With r2SCAN and HSE06, we obtain for Ca2LaRuO6 [Pc] a largest longitudinal e of 0.28 C/m², a largest longitudinal d of 4.0 pC/N, a largest shear d of 6.0 pC/N, a size of hydrostatic d of 0.6 pC/N, a largest longitudinal g of 19.8 mV m/N and a largest thickness coupling k2 of 0.2 %.

With r2SCAN, we obtain for Ca2ScAlSe5 [Cmc2_1] a largest longitudinal e of 0.85 C/m², a largest longitudinal d of 21.5 pC/N, a largest shear d of 23.1 pC/N, a size of hydrostatic d of 13.8 pC/N, a largest longitudinal g of 119 mV m/N and a largest thickness coupling k2 of 7.4 %.

With r2SCAN, we obtain for TiNiGe half-Heusler a largest longitudinal e of 0.14 C/m², a largest longitudinal d of 0.7 pC/N, a largest shear d of 1.1 pC/N, a size of hydrostatic d of 0.0 pC/N, a largest longitudinal g of 2.8 mV m/N and a largest thickness coupling k2 of 0.0 %.

With r2SCAN, we obtain for ZnAl2Se3S [P1] a largest longitudinal e of 0.14 C/m², a largest longitudinal d of 1.7 pC/N, a largest shear d of 2.9 pC/N, a size of hydrostatic d of 0.2 pC/N, a largest longitudinal g of 23.4 mV m/N and a largest thickness coupling k2 of 0.3 %.

With r2SCAN and HSE06, we obtain for GdY3O6 [C2] a largest longitudinal e of 0.04 C/m², a largest longitudinal d of 0.2 pC/N, a largest shear d of 0.2 pC/N, a size of hydrostatic d of 0.2 pC/N, a largest longitudinal g of 1.5 mV m/N and a largest thickness coupling k2 of 0.0 %.

With r2SCAN+U and PBEsol+U, we obtain for Ba5Mo2O10 [Cc] a largest longitudinal e of 1.01 C/m², a largest longitudinal d of 11.9 pC/N, a largest shear d of 19.9 pC/N, a size of hydrostatic d of 5.1 pC/N, a largest longitudinal g of 48.2 mV m/N and a largest thickness coupling k2 of 3.6 %.

Calculations on Ba2In2O5 [I-42m] with r2SCAN yield a largest longitudinal e of 1.07 C/m², a largest longitudinal d of 14.0 pC/N, a largest shear d of 24.8 pC/N, a size of hydrostatic d of 0.0 pC/N, a largest longitudinal g of 84.8 mV m/N and a largest thickness coupling k2 of 5.1 %.

Calculations on Au3SbS3 [R3c] with r2SCAN yield a largest longitudinal e of 0.79 C/m², a largest longitudinal d of 12.7 pC/N, a largest shear d of 16.1 pC/N, a size of hydrostatic d of 17.6 pC/N, a largest longitudinal g of 110 mV m/N and a largest thickness coupling k2 of 10.5 %.